Compound; Space group; Case; Theory; Remark; Result
SiO2 (nitrided) on SiC (4H polytype, polar planes); -; "C atom (bonded to 2 H at 1.09 Å and 2 Si at 1.94 to 1.96 Å; bonded to the added H; 1.3 Å into the amorphous SiO2 from the interface at the Si face (0001) of 4H-SiC) at interstitial H (charge +1; 1.5 Å into the amorphous SiO2 from the interface at the Si face (0001) of 4H-SiC) in a stack"; HSE06 ΔSCF; "atoms' shifts narrowly missed their lab check; one small model of the interface; includes a wider rearrangement of the stack; atoms move off their sites; includes this model's interface dipole"; C 1s XPS chemical shift from the mean binding energy in the defect-free 4H-SiC interior 0.98 eV
wurtzite AlN; P63mc; Hf on Al's site next to Y on Al's site, charge -1, spin 1, about Cs symmetry, nucleus: Hf with 5 N at 2.08 to 2.85 Å, part of the defect and with the most spin; DD-PBE0 on HSE06 geometries; "hardly checked against measurements for such a metal; the orbital term is left out, and may be large; the isotropic part lacks core polarization"; "A_iso(¹⁷⁷Hf) 63.9 MHz; dipolar ¹⁷⁷Hf hyperfine coupling constant T (A∥ = a_iso + 2T) -7.68 MHz"